At the HSE06 level, CdZn2BeTe4 (P-4m2) (carriers: both) shows a least vertical distance from the electrons' band to the next, near its edge, in HSE06, up to 5 eV of 0.23 eV, a hole mass in HSE06, in the lightest direction of 0.36 mₑ, a hole mass in HSE06, in the heaviest direction of 0.58 mₑ, an assured density-of-states mass of the holes in HSE06 of 0.35 mₑ, a complexity factor of the holes in HSE06 of 0.8 and an assured complexity factor of the holes in HSE06 of 0.8.
According to HSE06, tetragonal ZrOS (P4/nmm) has a least vertical distance from the electrons' band to the next, near its edge, in HSE06, up to 5 eV of 0.94 eV and a mean mass of the heavier carrier in HSE06 of 0.60 mₑ.
At the HSE06 level, Bi2O2(TeO3) (P1) (carriers: electrons) shows a least vertical distance from the electrons' band to the next, near its edge, in HSE06, up to 5 eV of 0.47 eV.
At the HSE06 level, In₃AsSe₃ (Cm, no. 8) shows a least vertical distance from the electrons' band to the next, near its edge, in HSE06, up to 5 eV of 1.03 eV and a limited density-of-states mass of the electrons in HSE06 of 0.12 mₑ.
At the HSE06 level, Mg3GeTe (P3m1) shows a least vertical distance from the electrons' band to the next, near its edge, in HSE06, up to 5 eV of 0.77 eV.
At the HSE06 level, IrBe₄Al (F4̄3m, no. 216) shows a least vertical distance from the electrons' band to the next, near its edge, in HSE06, up to 5 eV of 2.84 eV.
According to HSE06, Be3SiP2Se2 (P-4m2) has a least vertical distance from the electrons' band to the next, near its edge, in HSE06, up to 5 eV of 0.55 eV.
At the HSE06 level, Bi₂TiO₅ (Cmc2₁, no. 36) shows a least vertical distance from the electrons' band to the next, near its edge, in HSE06, up to 5 eV of 0.36 eV.